{"formula": "triclinic PbFe2P4O14", "sg": "P-1", "case": "neutral Pb antisite on the Fe site (site 2 of 2), 42-atom simulation cell", "xc": "PBEsol+DMFT", "remark": "not the ground state", "largest lasting moment of a d shell in the paramagnet [μB]": 4.749, "largest instantaneous moment of a d shell [μB]": 4.772}
{"formula": "cubic W6IrCo intermetallic", "sg": "Pm-3", "case": "neutral missing Co atom, 32-atom simulation cell", "xc": "PBEsol+DMFT", "largest lasting moment of a d shell in the paramagnet [μB]": 0.421, "largest instantaneous moment of a d shell [μB]": 1.560}
{"formula": "monoclinic Ni4CoAu2In3 intermetallic", "sg": "Pm", "xc": "PBEsol+DMFT", "largest lasting moment of a d shell in the paramagnet [μB]": 1.587, "largest instantaneous moment of a d shell [μB]": 1.844}
{"formula": "TaNi8", "sg": "I4/mmm", "xc": "PBEsol+DMFT", "largest lasting moment of a d shell in the paramagnet [μB]": 0.169, "largest instantaneous moment of a d shell [μB]": 1.032}